First-principles data

Crystal  Space group  Method  Remark  Result  observed
MgFeInS4  P3m1  r2SCAN meta-GGA  -  max. atomic moment 3.49 μB; spontaneous magnetization 0.00 T; E(lowest non-FM order) − E(FM) -297 meV per magnetic atom  -
Ti2CS  P63/mmc  r2SCAN meta-GGA  -  theoretical density 4.66 g/cm3; ΔE vs. competing phases -55 meV/atom; cohesive energy per atom 6.41 eV atom⁻¹; Fermi-level density of states 0.24 per eV per atom  density = 4.644 g/cm³ (Ti4C2S2 type, 298 K, theoretical density)
Y4Ag4O9  R3m  r2SCAN meta-GGA  -  V/N 15.4 Å^3/atom  -
dirubidium tungstate (Rb2WO4)  P21/m  DFT (PBE)  -  calculated smallest valence-to-conduction band separation at the same k-point 4.23 eV  -
BaHo2NiO5  Immm  HSE06 hybrid DFT  4f levels left out  calculated smallest valence-to-conduction band separation at the same k-point 3.86 eV  -
CdMnO2  R-3m  HSE06 hybrid DFT  -  HSE06 band gap 1.03 eV  -
Cd(OH)2  Cm  r2SCAN+rVV10  -  theoretical density 4.96 g/cm3; ΔE vs. competing phases -24 meV/atom; cohesive energy per atom 3.53 eV atom⁻¹  density = 4814 kg/m³ (γ, 293 K)
Cs2AgGaBr6  I-42m  HSEsol  -  ΔHf -1.27 eV atom⁻¹  -
sodium tetrafluoroferrate(III) (NaFeF4)  I41md  r2SCAN+U  -  maximum altermagnetic splitting ΔE_max 0.28 eV; average altermagnetic spin splitting 0.046 eV; altermagnetic (AM) stabilisation energy ΔE = min(E_non-AM) − min(EAM) 18.3 meV per magnetic atom  -
HeCoF3  I4/mcm  r2SCAN+U  -  magnetic moment per atom 0.00 μ_B/atom  -
FeInO3  R3m  r2SCAN+U  -  magnetic moment per atom 0.00 μ_B/atom  -
MgCd2WO6  R3  HSEsol  -  V/N 11.3 Å^3/atom  -